DFT results

ωB97M-V//ωB97X-D3(BJ) run on gas-phase dissociative attachment (e + In(SiH3)2 → SiH3⁻ + In(SiH3)) (remark: not checked against measurements) finished: thermochemical onset at 0 K = -0.15 eV
B2GP-PLYP-D3(BJ)//ωB97X-D3(BJ) run on dissociative electron attachment to gas-phase FeF2(CO)3 producing FeF2(CO)2⁻ and CO (remark: not checked against measurements; a ground state's spin is unsure) finished: thermochemical onset at 0 K = -1.36 eV
PBE0-D3(BJ)//ωB97X-D3(BJ) run on gas-phase dissociative electron attachment e⁻ + MoCl4(NEt2) → MoCl4 + NEt2⁻ (remark: not checked against measurements) finished: thermochemical onset at 0 K = 1.22 eV
r2SCAN-D4//ωB97X-D3(BJ) run on gas-phase electron-impact dissociative ionization InHBr2 + e⁻ → H⁺ + InBr2 + 2e⁻ (remark: not checked against measurements) finished: thermochemical onset at 0 K = 16.26 eV
r2SCAN-D4//ωB97X-D3(BJ) run on gas-phase ion-pair formation e⁻ + TiMeCl → TiCl⁺ + CH3⁻ + e⁻ (remark: not checked against measurements) finished: thermochemical onset at 0 K = 9.87 eV
PBE0-D3(BJ)//ωB97X-D3(BJ) run on gas-phase electron-impact dissociative ionization NiH2 + e⁻ → H⁺ + NiH + 2e⁻ (remark: not checked against measurements; a ground state's spin is unsure) finished: thermochemical onset at 0 K = 15.59 eV
B2GP-PLYP-D3(BJ)//ωB97X-D3(BJ) run on gas-phase dissociative ionization e⁻ + SiF3(OtBu) → SiF2(OtBu) + F⁺ + 2 e⁻ (remark: not checked against measurements) finished: thermochemical onset at 0 K = 24.36 eV
PBE0-D3(BJ)//ωB97X-D3(BJ) run on gas-phase dissociative attachment (e + RuCl(NH2) → NH2⁻ + RuCl) (remark: not checked against measurements) finished: thermochemical onset at 0 K = 2.52 eV
PBE0-D3(BJ)//ωB97X-D3(BJ) run on gas-phase dissociative electron attachment e⁻ + TeCl(OEt) → Te(OEt) + Cl⁻ (remark: not checked against measurements) finished: thermochemical onset at 0 K = -0.75 eV
B2GP-PLYP-D3(BJ)//ωB97X-D3(BJ) run on gas-phase dissociative ionization e⁻ + SbPhCl2 → SbCl2 + Ph⁺ + 2 e⁻ (remark: not checked against measurements) finished: thermochemical onset at 0 K = 11.17 eV
ωB97M-V//ωB97X-D3(BJ) run on gas-phase dissociative ionization e⁻ + Co(allyl)(CO) → Co(allyl) + CO⁺ + 2 e⁻ (remark: not checked against measurements) finished: thermochemical onset at 0 K = 15.90 eV
B2GP-PLYP-D3(BJ)//ωB97X-D3(BJ) run on gas-phase ion-pair formation e⁻ + CH2(SiMe3)2 → (CH3)2SiCH2Si(CH3)3⁺ (rearranged) + CH3⁻ + e⁻, parent molecule: bis(trimethylsilyl)methane (remark: not checked against measurements) finished: thermochemical onset at 0 K = 9.61 eV
CCSD(T)//ωB97X-D3(BJ) run on dissociative ionization of gas-phase MoO(OH) by electron impact to give Mo(OH)⁺ + O + 2e⁻ (remark: not checked against measurements; some of this molecule's thresholds have a large triples correction) finished: thermochemical onset at 0 K = 14.36 eV
PBE0-D3(BJ)//ωB97X-D3(BJ) run on gas-phase dissociative ionization e⁻ + Pd(allyl)(NH2) → Pd(NH2)⁺ + allyl + 2 e⁻ (remark: not checked against measurements) finished: thermochemical onset at 0 K = 10.37 eV
B2GP-PLYP-D3(BJ)//ωB97X-D3(BJ) run on electron ionization of gaseous SrCl with loss of a neutral chlorine atom to leave Sr⁺ + 2e⁻ (remark: not checked against measurements) finished: thermochemical onset at 0 K = 9.92 eV
r2SCAN-D4//ωB97X-D3(BJ) run on gas-phase ion-pair dissociation e⁻ + AsCl2(SH) → AsCl(SH)⁺ + Cl⁻ + e⁻ (remark: not checked against measurements) finished: thermochemical onset at 0 K = 7.55 eV